Computed values

CaCrCuAs2 in I-4m2, No. 119 by r2SCAN => bulk modulus 63 GPa
Ti4RuPd in P4/mmm, No. 123 by r2SCAN => bulk modulus 163 GPa
SrZrP2 in R-3m, No. 166 by r2SCAN => bulk modulus 81 GPa
Mg5Rh6Ga in Immm, No. 71 by r2SCAN => bulk modulus 139 GPa